F-for-O substitution in amorphous In-Zn oxide with 1 In to every 1 Zn, site-averaged, Fermi level at the conduction band minimum (n-type limit), ½F2 and ½O2 references / HSE06 (remark: a learned potential made the glass; not checked against measurements; some sites trap no further electrons) / formation energy (charge +1): -1.36 eV
the gas-phase dissociative electron attachment e⁻ + SeCl(SMe) → SeCl + SMe⁻ / PBE0-D3(BJ)//ωB97X-D3(BJ) (remark: not checked against measurements) / thermochemical threshold energy at 0 K: 0.78 eV
reaction TiCp(NH)* → Ti(NH)* + (Cp)* on N/Ti-terminated TiN(100) / r²SCAN+rVV10//rev-vdW-DF2 (remark: this method puts whole depositions too far uphill) / reaction energy (each species adsorbed separately): 2.13 eV
bcc Mo(110) / C11b Re2Al(103) junction, ordered bottom → top, 6:2 lateral supercell, strained ≤2.8%, close-packed directions in parallel / r²SCAN + Landauer transport (remark: this method missed its lab check on sharp joins of pure metals; an idealized interface; it has moments that may be an artifact) / specific resistance: 1.80 fΩ m² / mean electron reflection probability (incident from the lower Mo): 72.8 % / mean electron reflection probability (incident from the upper Re2Al): 45.1 % / Landauer conductance per area: 0.3280 ×10¹⁵ S/m²
bare monoclinic-phase HfO2 (001) substrate, F atom (in F5W; bonded to W; one of 2 alike) of reacted WF6 (split into F5OW (with O from the slab, on Hf) and F (on Hf)), coverage 0.95 × 10¹⁴ cm⁻² / r²SCAN ΔSCF on r²SCAN+rVV10 geometries (remark: its lab check passed, but had no case like this; the surface is metastable, as it has a lower form; other products may be lower; less sure, as electrons probably drifted into a level that the hole pulls down) / core-level F 1s binding energy (from the vacuum level of the adsorbate-free surface, calibrated to one measured line): 692.29 eV
an O vacancy holding one H in amorphous In-Ga-Zn oxide (In:Ga:Zn = 4:1:1), charge +1, with H bonded to Ga at 1.59 Å, In at 2.40 Å, and 2.50 Å from the nearest O / r2SCAN (remark: a learned potential made the glass; this method's wavenumbers just missed their lab check) / highest harmonic wavenumber of H: 1786 cm-1 / Bader charge of H: -0.46 e
Ni(PF3)2 on Si-terminated NiSi2(111) / r²SCAN+rVV10//rev-vdW-DF2 (remark: the same calculation in rev-vdW-DF2 missed its lab check) / formation energy (against Ni(s), HF(g), PH3(g) and H2(g)): -5.17 eV
orthorhombic ScRuSi / r²SCAN + SOC + Boltzmann transport (remark: the same calculation in r2SCAN missed its lab check; the mean free path is too short for Boltzmann transport to be reliable) / phonon-limited resistivity at 673 K (along a): 340 μΩ cm / phonon-limited resistivity at 673 K (along b): 101 μΩ cm / phonon-limited resistivity at 673 K (along c): 182 μΩ cm / phonon-limited resistivity at 673 K (averaged over directions): 164 μΩ cm